Computed values

1. ZrGeO4 (I41/a): HSE theoretical direct gap Eg^dir 5.96 eV
2. Li3YMg4 (No. 123): r²SCAN ρph(300 K) along the most conductive axis 14.01 uOhm cm